First-principles data

diamond cubic Si (Fd-3m), vacancy of Si next to interstitial O, charge -1, spin 1/2, about C2v symmetry, nucleus: Si with 4 Si at 2.36 to 2.38 Å, 2.38 Å from the atom with the most spin, mean of 2 alike
functional: HSE06 hybrid DFT
net spin on the atom (in its Voronoi cell): 0.047 electrons
net s spin on the atom (in its PAW sphere): 0.003 electrons
net p spin on the atom (in its PAW sphere): 0.011 electrons
net d spin on the atom (in its PAW sphere): 0.003 electrons